DFT results

Task: estimate the r2SCAN+rVV10 result for GeBi2Se4 (R-3m) (at 1 GPa).
Answer: change in volume -2.430 %

Q: What does DFT-HSE06 give for Cd5S4Se (No. 160) (at 4 GPa)?
A: The change in volume is -5.910 %.

Task: estimate the r2SCAN+D3(BJ) result for ZrVBr6 (No. 162) (at 3 GPa).
Answer: change in volume -12.78 %

Task: estimate the DFT-r2SCAN result for GaAl2Sb3 (No. 156) (at 6 GPa).
Answer: change in volume -8.534 %

Q: What does DFT-r2SCAN give for chalcopyrite AgAlS2 (at 0.5 GPa)?
A: The change in volume is -0.699 %.

Q: What does DFT-HSE06 give for CsKH2I4 (I422) (at 2 GPa)?
A: The change in volume is -15.51 %.

Task: estimate the HSE06+D3 result for CIN (No. 160) (at 1 GPa).
Answer: change in volume -12.62 %

Q: What does DFT-r2SCAN give for Sc2InN3 (No. 164) (at 4 GPa)?
A: The change in volume is -1.873 %.